DFT results

Crystal; Space group; Case; Theory; Remark; Result
SrMgSCl2; P2/m; -; DFT (PBEsol); doubtful: it includes the strain energy of another functional's geometry; formation enthalpy -2.01 eV atom⁻¹
SnS2 (tin disulfide); -; ultrathin sheet, biaxial strain ε∥ = +2.4%; DFT (PBEsol); -; electron affinity 5.32 eV
Cs2CdAsH; P2_1/m; -; HSE12s; -; calculated band-gap energy 2.00 eV
EuIn2; Imma; -; DFT (PBEsol); -; formation enthalpy -0.53 eV atom⁻¹
V2Ni5Pd5; Pmmm; -; DFT (PBEsol); -; N(E) within ~0.4 eV of EF 1.116 states/eV per atom
Mg3Cu2In2; R-3m; -; HSE06 hybrid DFT; -; formation enthalpy -0.09 eV atom⁻¹
C4H8CuN2O4; P21/c; at 6 GPa; r2SCAN+rVV10; -; maximum site-projected spin moment 0.642 μ_B
ordered K0.5Na0.5BaBr3; R3; -; DFT (PBEsol); -; atomic volume 38.3 Å^3/atom